With r2SCAN, we obtain for the F-43m phase of SiGe with Be-for-Si substitution at 6.25% of the Si positions (doping level 1.5×10²¹ cm⁻³) (periodically doped ordered alloy, neutral impurities, r2SCAN cell parameters from before doping, excluding SOC) (remark: not checked against measurements) a dopant scattering potential for holes (rms matrix element times cell volume, between states 0.80 Å⁻¹ apart and 0.36 eV from the band edge) of 110 eV Å³.
With LAK on r2SCAN geometries, we obtain for heavily doped CdTe (F-43m) with 1.56% substitution of Cd by Na ([Na] = 2.3×10²⁰ cm⁻³) (periodic impurity array (q = 0), undoped r2SCAN+rVV10 latt. params., w/o SOC) (remark: not checked against measurements) a dopant scattering potential for holes (rms matrix element times cell volume, between states 0.42 Å⁻¹ apart and 0.12 eV from the band edge) of 34 eV Å³.
With r2SCAN, we obtain for heavily doped AlSb (F-43m) with 1.56% substitution of Sb by Ge ([Ge] = 2.7×10²⁰ cm⁻³) (periodic impurity array (q = 0), undoped r2SCAN+rVV10 latt. params., w/o SOC) (remark: not checked against measurements) a dopant scattering potential for holes (rms matrix element times cell volume, between states 0.44 Å⁻¹ apart and 0.16 eV from the band edge) of 40 eV Å³.
With r2SCAN, we obtain for AlAs (F-43m) with Si on 6.25% of the As sites (1.4×10²¹ cm⁻³) (periodic array of neutral dopants, at the undoped r2SCAN lattice, no spin-orbit coupling) (remark: not checked against measurements) a dopant scattering potential for holes (rms matrix element times cell volume, between states 0.78 Å⁻¹ apart and 0.18 eV from the band edge) of 120 eV Å³.